{"formula": "SbB3O6", "sg": "C2", "case": "electrons", "xc": "r2SCAN+SOC", "thermoelectric power at room temperature and a carrier density of 1e+18 cm⁻³ [μV/K]": -488, "thermoelectric power at room temperature and a carrier density of 1e+19 cm⁻³ [μV/K]": -293, "thermoelectric power at room temperature and a carrier density of 1e+20 cm⁻³ [μV/K]": -120, "thermoelectric power at room temperature and a carrier density of 1e+21 cm⁻³ [μV/K]": -31}
{"formula": "double perovskite lanthanum magnesium titanate", "case": "free carriers (electrons)", "xc": "r2SCAN+SOC", "thermoelectric power at room temperature and a carrier density of 1e+18 cm⁻³ [μV/K]": -641, "thermoelectric power at room temperature and a carrier density of 1e+19 cm⁻³ [μV/K]": -444, "thermoelectric power at room temperature and a carrier density of 1e+20 cm⁻³ [μV/K]": -258, "thermoelectric power at room temperature and a carrier density of 1e+21 cm⁻³ [μV/K]": -130}